DFT results

- Co<sub>7</sub>Al<sub>2</sub> (space group P-3m1), spins ferromagnetic: r²SCAN magnetic moment 1.26 μ_B/atom
- BaMg<sub>2</sub>Hg<sub>3</sub>O<sub>6</sub> (space group C2/m): evGW0@PBEsol calculated band gap E<sub>g</sub> 3.49 eV
- Cr<sub>2</sub>TaNbC<sub>4</sub> (space group P2/m): r²SCAN V/N 10.2 Å3/atom
- MgScAg2 (space group P4/mmm): HSE06 calculated band gap E<sub>g</sub> 0.00 eV
- BiSbO<sub>2</sub>Se (space group Cmmm): optB86b-vdW (remark: doubtful: it includes the strain energy of another functional's geometry) E<sub>form</sub> -1.09 eV per atom
- Mn<sub>3</sub>FeIr<sub>12</sub> (space group Im-3m): GGA-PBEsol lattice constant a 7.547 angstrom, calculated density 19.53 g/cm3, nearest-neighbor distance averaged over all atoms 2.664 angstrom
- C<sub>10</sub>H<sub>10</sub>Br<sub>6</sub>IN<sub>2</sub>P (space group C2/m), at 1 GPa: HSE06+D3 V/N 15.2 Å3/atom
- Cd<sub>2</sub>SiTe<sub>4</sub> (space group I-42m): AM05 electron band mass 0.17 m₀
- NbAg<sub>5</sub>Zn<sub>4</sub> (space group P4/mmm): PET-OMat-S (machine-learned potential) (remark: without LO-TO splitting) top zone-centre optical mode 181 1/cm
- UCo6Ge6 (space group P6/mmm), +1.6% uniaxial strain along [11-20]: r²SCAN calculated band gap E<sub>g</sub> 0.00 eV
- Ca<sub>2</sub>LiZn<sub>3</sub>Al<sub>4</sub> (space group P-4m2): r²SCAN V/N 19.6 Å3/atom
- wolframite-type indium niobate, +1% biaxial strain in the (001) plane: HSE06 calculated band gap E<sub>g</sub> 4.81 eV